Calculated properties

Calculations on Al substituting for Ge (site 1 of 8) in Ge4Si in Cm (1 in 24) with PBEsol (remark: doubtful: it includes the strain energy of another functional's geometry) yield a substitutional energy of 0.4 eV.
Calculations on an As-on-S substitution in cinnabar (mercury(II) sulfide) in P3221 (1 of 12 replaced) with SevenNet-0 (machine-learned potential) yield a substitutional energy of 0.5 eV.
Calculations on an O-on-N substitution (site 2 of 2) in CN3Zr4 in Cmmm (1 of 12 replaced) with PBE yield a substitutional energy of -1.8 eV.
With r2SCAN, we obtain for an As-on-Te substitution in PbSSnTe in R3m (1 of 7 replaced) (remark: doubtful) a substitutional energy of 1.0 eV.
With vdW-DF-cx, we obtain for a Sn-on-vanadium substitution in iron orthovanadate (FeVO4) in Cmcm (1 of 6 replaced) (remark: not the ground state; doubtful: it includes the strain energy of another functional's geometry) a substitutional energy of 5.0 eV.
Calculations on Cd substituting for In (site 1 of 2) in In2GaAs3 in P3m1 (1 in 8) with PBE (remark: doubtful) yield a substitutional energy of 0.7 eV.
Calculations on Co substituting for Ni in NiSi2 in Fm-3m (1 in 8) with LDA yield a substitutional energy of -0.7 eV.
Calculations on a Cl-on-Te substitution in sphalerite-type cadmium(II) telluride (1 of 16 replaced) with LDA yield a substitutional energy of -0.1 eV.
Calculations on an Al-on-Ge substitution (9-fold site) in Ge2Pd6Si in P3 (1 of 6 replaced) with PBE (remark: doubtful: it includes the strain energy of another functional's geometry) yield a substitutional energy of -0.8 eV.
Calculations on an Al-on-Si substitution (next to 4 Si) in GeSi in P-6m2 (1 of 36 replaced) with r2SCAN (remark: doubtful) yield a substitutional energy of 0.3 eV.
Calculations on a Mg-on-Ag substitution in Ti2Ag intermetallic in I4/mmm (1 of 9 replaced) with LDA yield a substitutional energy of 0.3 eV.
With PET-OMAD-S (machine-learned potential), we obtain for a Sb-on-Ta substitution (next to 6 N) in CN2Ta3 in P-6m2 (1 of 12 replaced) a substitutional energy of 5.6 eV.
With PBEsol, we obtain for a Ga-on-Sn substitution in kesterite copper zinc tin sulphide (1 of 4 replaced) a substitutional energy of -0.7 eV.
Calculations on S substituting for Se in Cu2ZnSnSe4 in I-42m (1 in 16) with PBE (remark: doubtful: it includes the strain energy of another functional's geometry) yield a substitutional energy of -0.1 eV.
With PBE+D3(BJ), we obtain for a P-on-Te substitution (site 4 of 6) in BiSb3Te6 in Cm (1 of 18 replaced) a substitutional energy of 0.9 eV.
With PBEsol, we obtain for a Sn-on-Bi substitution in lithium hexafluorobismuthate (LiBiF6) in R-3 (1 of 4 replaced) (remark: doubtful: it includes the strain energy of another functional's geometry) a substitutional energy of -0.5 eV.
With PBEsol, we obtain for an O-on-N substitution in trigermanium tetranitride (Ge3N4) in I-43d (1 of 16 replaced) (remark: doubtful) a substitutional energy of -0.5 eV.
With PBE, we obtain for a Cl-on-C substitution in C2N3Zr5 in R-3m (1 of 8 replaced) a substitutional energy of 1.9 eV.
Calculations on a Ga-on-Al substitution in B2 AlIr (1 of 16 replaced) with PBEsol yield a substitutional energy of 1.1 eV.
With MACE-MPA-0 (machine-learned potential), we obtain for Ni substituting for Co in B20 CoSi in P213 (1 in 16) a substitutional energy of 0.2 eV.
With PBE, we obtain for a Ga-on-Si substitution (site 2 of 2) in C2SiZr in P3m1 (1 of 8 replaced) a substitutional energy of 1.8 eV.
With PBEsol, we obtain for a N-on-O substitution (site 1 of 4) in O4SiSn in P21 (1 of 16 replaced) a substitutional energy of 4.8 eV.
With r²SCAN+D3(BJ), we obtain for a P-on-S substitution in PtSSe3Sn in P3m1 (1 of 4 replaced) a substitutional energy of 1.6 eV.
Calculations on an Al-on-Cr substitution in Mo3CrN4 (molybdenum chromium nitride) in P-3m1 (1 of 4 replaced) with PBEsol yield a substitutional energy of -0.4 eV.